Computed values

formula; case; functional; remark; base-10 logarithm of the unimolecular rate constant from the adsorbed state in s⁻¹ at 250 °C
amorphous SiO₂ surface bearing 4.1 OH groups per nm²; "reaction O-[C3H9Si]* + Mo(NtBu)2(NMe2)2 → O-Mo(NtBu)2(NMe2)* + [C3H9Si]NMe2 (Mo(NtBu)2(NMe2)2 = bis(tert-butylimido)bis(dimethylamido)molybdenum) at a full inhibitor layer of (dimethylamino)trimethylsilane (bound by SiMe3(NMe2) + H* → SiC3H9* + C2H7N; 2.8 per nm²), less one molecule per cell,, 1.45 nm² supercell, gas pressure 10 Pa"; transition-state theory on ωB97M-V//r2SCAN+rVV10; "not checked against measurements; an unconfirmed saddle; one patch of a glass that a learned potential made; the slab has a lower form; with estimated vibrations"; -8.7